| Crystal | System | Theory | Remark | Shortest In(adsorbate)-Ta(surface) bond length [Å] | Shortest C(adsorbate)-Ta(surface) bond length [Å] | Shortest H(adsorbate)-Ta(surface) bond length [Å] | Largest In-C bond length change upon adsorption [Å] | Largest C-H bond length change upon adsorption [Å] |
|---|---|---|---|---|---|---|---|---|
| InMe3 adsorbed on bare Ta(110) | molecularly adsorbed at 0.81 per nm² | r²SCAN+rVV10 | at best metastable, as a reacted form is lower in r2SCAN+rVV10 | 2.85 | 2.26 | 2.14 | 0.338 | 0.060 |